r2SCAN+D3(BJ) gives hafnium disulfide (HfS2) [C2/m] a directional harmonic mean hole mass ⟨1/m_h*⟩⁻¹ of 0.808 m₀, a Voigt–Reuss–Hill shear modulus of 23.24 GPa, a Hill Young's modulus E_H of 57.89 GPa and a Voigt-Reuss-Hill Poisson ratio ν_VRH of 0.245.
r2SCAN+rVV10 predicts that Al2Te2BrI [P1] has a directional harmonic mean hole mass ⟨1/m_h*⟩⁻¹ of 0.713 m₀.
PBEsol predicts that Cu2CdSiTe4 [Fmm2] has a directional harmonic mean hole mass ⟨1/m_h*⟩⁻¹ of 0.127 m₀.
mBJ predicts that YCuMoWO8 [P1] has a directional harmonic mean hole mass ⟨1/m_h*⟩⁻¹ of 2.697 m₀.
MS0 gives AuI [C2/m] (remark: doubtful) a directional harmonic mean hole mass ⟨1/m_h*⟩⁻¹ of 0.336 m₀.
BLYP gives Pb4AsI5 [C2/m] a directional harmonic mean hole mass ⟨1/m_h*⟩⁻¹ of 0.333 m₀.
BEEF-vdW gives LuHOSe [P2_1/m] (remark: doubtful) a directional harmonic mean hole mass ⟨1/m_h*⟩⁻¹ of 0.774 m₀.
PBEsol gives ZnCdGe2O6 [R3] a directional harmonic mean hole mass ⟨1/m_h*⟩⁻¹ of 1.855 m₀ and a ΔE_mix vs. R3c ZnGeO3 and R3c CdGeO3 of 21.57 meV atom⁻¹.
TASK gives a free-standing 2D crystal of ordered WS1.5Te0.5 [P2/m] (1 layer) (remark: doubtful) a directional harmonic mean hole mass ⟨1/m_h*⟩⁻¹ of 2.358 m₀.
r2SCAN+D4 gives Mg4TeSeCl4 [C2/m] a directional harmonic mean hole mass ⟨1/m_h*⟩⁻¹ of 0.411 m₀.
HSEsol predicts that Cs2AgAuCl4F2 [Fmmm] has a directional harmonic mean hole mass ⟨1/m_h*⟩⁻¹ of 0.802 m₀.
PBEsol gives BaPdO3 [C2/m] (remark: doubtful) a directional harmonic mean hole mass ⟨1/m_h*⟩⁻¹ of 2.256 m₀.